First-principles data

- Ta2WSn (space group P42/mmc), (112) surface: r²SCAN surface formation energy 2.51 J m-2
- tetragonal GaSe (space group I4/mcm): r²SCAN+rVV10 net spin moment 0.00 μB per atom
- trigonal NaLiTiF6 (space group P-31c): r²SCAN volume per atom 12.2 Å3/atom
- (001)-oriented orthorhombic CdInBr3 surface (space group Pnma): HSE06, as a correction to r²SCAN HSE06 electron affinity 3.27 eV, HSE06 ionization potential of the most stable surface 6.13 eV
- La2SF4 (space group R-3m): r²SCAN+U, at the ground state's structure estimated depth of the Ce³⁺ 5d level below the conduction band edge -0.04 eV
- triclinic Hf3ZrO8 (space group P-1): G0W0@r²SCAN theoretical difference between the direct and fundamental G0W0 band gaps without excitonic effects 0.07 eV
- Lu3Th (space group P63/mmc): r²SCAN volume per atom 30.3 Å3/atom
- triclinic Mg2Ag6Ga3 (space group P-1): r²SCAN net spin moment 0.00 μB per atom